Calculated properties

With PBE0-D3(BJ) on r²SCAN+rVV10 geometries, we obtain for one HF molecule in amorphous hydrogenated carbon (a-C:H) containing 36 at.% hydrogen (C$_{96}$H$_{54}$ model) (remark: not checked against measurements; the glass is a bond-switching model) a barrier to permeation (highest point of the easiest path through the glass, relative to the free gas, median over 5 cells) of 0.75 eV and a barrier to diffusion (highest point of the easiest path through the glass, relative to the lowest site, median over 5 cells) of 1.12 eV. With rev-vdW-DF2 on r²SCAN+rVV10 geometries, we obtain for one Xe atom in organosilicate glass (SiCOH) with two methyl groups to three Si (modelled as Si27C18O45H54) (at one cell's bottleneck, centred 1.8 Å from the nearest atom of the undisturbed glass, closest contact Xe to H 2.89 Å) (remark: not checked against measurements; the glass is a bond-switching model; the top is approximate, as no saddle converged) a barrier to permeation (highest point of the easiest path through the glass, relative to the free gas) of 0.52 eV and a barrier to diffusion (highest point of the easiest path through the glass, relative to the lowest site) of 0.72 eV. Calculations on one H2 molecule in amorphous phase of Si$_3$N$_4$ (one amorphous cell, at the diffusion path's bottleneck, nearest atom 1.76 Å from its center in the gas-free matrix, minimum penetrant–matrix distance H–N 1.89 Å) with PBE0-D3(BJ) on r²SCAN+rVV10 geometries (remark: not checked against measurements; a learned potential made the glass; for the intact gas, which may also react with the glass; the gas reacts beyond the saddle) yield a barrier to permeation (highest point of the easiest path through the glass, relative to the free gas) of 2.52 eV and a barrier to diffusion (highest point of the easiest path through the glass, relative to the lowest site) of 2.58 eV. Calculations on one CO2 molecule in SiO$_2$ glass of ordinary density modelled by the bond-switching method (in the ring of 7 Si and 7 O atoms forming one cell's bottleneck, centred 2.5 Å from the nearest atom of the undisturbed network, closest approach 2.49 Å (O to O)) with r²SCAN on r²SCAN+rVV10 geometries (remark: not checked against measurements; the glass is a bond-switching model) yield a barrier to permeation (highest point of the easiest path through the glass, relative to the free gas) of 0.82 eV and a barrier to diffusion (highest point of the easiest path through the glass, relative to the lowest site) of 1.04 eV. Calculations on one Ne atom in silicon (amorphous, hydrogenated, 10 at.% H, cell formula H$_{12}$Si$_{108}$) (at the bottleneck of one cell, ring of 9 Si atoms, centered 2.25 Å from the nearest atom of the unperturbed glass, shortest Ne–Si distance 2.47 Å) with r²SCAN on r²SCAN+rVV10 geometries (remark: not checked against measurements; a learned potential made the glass) yield a barrier to permeation (highest point of the easiest path through the glass, relative to the free gas) of 2.75 eV and a barrier to diffusion (highest point of the easiest path through the glass, relative to the lowest site) of 2.71 eV. Calculations on one Kr atom in organosilicate glass (SiCOH) with CH2 as a quarter of its bridges (modelled as Si32C16O48H32) with rev-vdW-DF2 on r²SCAN+rVV10 geometries (remark: not checked against measurements; the glass is a bond-switching model) yield a barrier to permeation (highest point of the easiest path through the glass, relative to the free gas, median over 5 cells) of 1.07 eV and a barrier to diffusion (highest point of the easiest path through the glass, relative to the lowest site, median over 5 cells) of 1.29 eV. With PBE0-D3(BJ) on r²SCAN+rVV10 geometries, we obtain for one CH4 molecule in hydrogenated amorphous silicon-carbon alloy (a-SiC:H) with 42 at.% H (model composition Si$_{40}$C$_{44}$H$_{60}$) (bottleneck aperture in one simulation box, ringed by 10 Si and 10 C atoms, centered 1.29 Å from the closest atom of the empty glass, 1.69 Å H-to-H closest contact) (remark: not checked against measurements; the glass is a bond-switching model) a barrier to permeation (highest point of the easiest path through the glass, relative to the free gas) of 2.42 eV and a barrier to diffusion (highest point of the easiest path through the glass, relative to the lowest site) of 2.39 eV. With r²SCAN+rVV10, we obtain for one CO molecule in hydrogenated amorphous silicon nitride (SiN:H) with 20% H (modelled as Si44N62H26) (at one cell's bottleneck, centred 1.47 Å from the nearest atom of the undisturbed glass, closest contact C to H 1.99 Å) (remark: not checked against measurements; the glass is a bond-switching model; for the intact gas, which may also react with the glass; what the saddle joins is unconfirmed) a barrier to permeation (highest point of the easiest path through the glass, relative to the free gas) of 3.17 eV, a barrier to diffusion (highest point of the easiest path through the glass, relative to the lowest site) of 2.97 eV and a zero-point correction to the barrier to permeation of 0.07 eV. Calculations on one CH4 molecule in amorphous Si4O5N2 (at one cell's bottleneck, in a ring of 6 Si, 1 N and 5 O atoms, centred 1.97 Å from the nearest atom of the undisturbed glass, closest contact H to N 2.04 Å) with PBE0-D3(BJ) on r²SCAN+rVV10 geometries (remark: not checked against measurements; a learned potential made the glass) yield a barrier to permeation (highest point of the easiest path through the glass, relative to the free gas) of 2.78 eV and a barrier to diffusion (highest point of the easiest path through the glass, relative to the lowest site) of 3.10 eV. With r²SCAN on r²SCAN+rVV10 geometries, we obtain for one Cl2 molecule in H-containing amorphous SiOCN (11 at.% H, simulated as Si$_{40}$O$_{40}$N$_{18}$C$_{10}$H$_{14}$) (in the ring of 11 Si, 1 C, 3 N and 7 O atoms forming one cell's bottleneck, centered 2.12 Å from the closest atom of the undeformed glass, with a closest contact of 2.46 Å between Cl and H) (remark: not checked against measurements; the glass is a bond-switching model; for the intact gas, which may also react with the glass) a barrier to permeation (highest point of the easiest path through the glass, relative to the free gas) of 0.71 eV and a barrier to diffusion (highest point of the easiest path through the glass, relative to the lowest site) of 1.01 eV. With rev-vdW-DF2 on r²SCAN+rVV10 geometries, we obtain for one triplet O2 molecule in amorphous SiO$_2$ with one OH group per six Si atoms (Si$_{36}$O$_{75}$H$_6$ model) (remark: not checked against measurements; the glass is a bond-switching model; the search can miss sites where the gas takes an electron or reacts) a barrier to permeation (highest point of the easiest path through the glass, relative to the free gas, median over 5 cells) of 0.73 eV and a barrier to diffusion (highest point of the easiest path through the glass, relative to the lowest site, median over 5 cells) of 0.97 eV. With r²SCAN+rVV10, we obtain for one Ne atom in H-free a-SiO_xC_y with 9 at.% C (cell composition Si$_{42}$C$_{10}$O$_{64}$) (single-cell bottleneck in a ring containing 10 silicon, 1 carbon and 9 oxygen atoms, center-to-nearest-atom distance 2.34 Å in the pristine glass, closest approach 2.43 Å between Ne and O) (remark: not checked against measurements; the glass is a bond-switching model) a barrier to permeation (highest point of the easiest path through the glass, relative to the free gas) of 0.16 eV, a barrier to diffusion (highest point of the easiest path through the glass, relative to the lowest site) of 0.31 eV and a zero-point correction to the barrier to permeation of 0.02 eV. With rev-vdW-DF2 on r²SCAN+rVV10 geometries, we obtain for one Ar atom in amorphous TiO2 (remark: not checked against measurements; a learned potential made the glass; in some cells the gas only turns or shifts at the saddle, or the barrier is only a lower bound for its path, or a lower path may be missing, or what the saddle joins is unconfirmed, or the top is approximate, as no saddle converged) a barrier to permeation (highest point of the easiest path through the glass, relative to the free gas, median over 5 cells) of 4.09 eV and a barrier to diffusion (highest point of the easiest path through the glass, relative to the lowest site, median over 5 cells) of 3.09 eV. With rev-vdW-DF2 on r²SCAN+rVV10 geometries, we obtain for one CO molecule in H-containing amorphous SiBCN (8 at.% H, simulated as Si$_{28}$B$_{24}$N$_{54}$C$_8$H$_{10}$) (remark: not checked against measurements; the glass is a bond-switching model; for the intact gas, which may also react with the glass; may be too low, as a cell with no path isn't counted) a barrier to permeation (highest point of the easiest path through the glass, relative to the free gas, median over 4 cells) of 1.06 eV. With r²SCAN on r²SCAN+rVV10 geometries, we obtain for one NO molecule in BPSG dielectric containing three boron and two phosphorus atoms per 14 silicon atoms (represented by Si$_{28}$B$_6$P$_4$O$_{75}$) (at one cell's bottleneck, in a ring of 5 Si, 1 B, 1 P and 7 O atoms, centred 2.21 Å from the nearest atom of the undisturbed glass, closest contact N to B 2.52 Å) (remark: not checked against measurements; the glass is a bond-switching model; the search can miss sites where the gas takes an electron or reacts) a barrier to permeation (highest point of the easiest path through the glass, relative to the free gas) of 0.65 eV and a barrier to diffusion (highest point of the easiest path through the glass, relative to the lowest site) of 0.76 eV. Calculations on one Kr atom in hydrogenated amorphous silicon carbonitride (a-SiCN:H, 21 at.% H, Si$_{46}$N$_{32}$C$_{26}$H$_{28}$ cell) (at the diffusion bottleneck of one supercell, ring containing 6 Si, 3 C and 3 N, centred 0.7 Å from the nearest atom of the undistorted network, closest approach Kr···H 2.34 Å) with r²SCAN on r²SCAN+rVV10 geometries (remark: not checked against measurements; the glass is a bond-switching model; bonds of the glass change) yield a barrier to permeation (highest point of the easiest path through the glass, relative to the free gas) of 5.51 eV.